* interface between Rh(111) and rutile-structured SiO2(110): r²SCAN+rVV10 spacing 2.00 Å
* interface between Ru(0001) and CaZrO3(001): r²SCAN+rVV10 spacing 1.75 Å
* Pd(001) on Y2SiO5(001) (X2 oxyorthosilicate structure): r²SCAN+rVV10 spacing 1.78 Å
* interface between Re(0001) and ZnO(11−20): r²SCAN+rVV10 (remark: the interface didn't stay intact) spacing 1.18 Å
* Au(001) on Si3N4(0001) (α-silicon nitride structure): r²SCAN+rVV10 spacing 1.79 Å
* interface between Pb(111) and Ti-terminated CaTiO3(010): r²SCAN+rVV10 spacing 2.69 Å
* interface between Sn(100) and Mg2SiO4(100): r²SCAN+rVV10 spacing 2.58 Å
* interface between CuPd(110) and corundum-structured Ga2O3(01−12): r²SCAN+rVV10 spacing 1.96 Å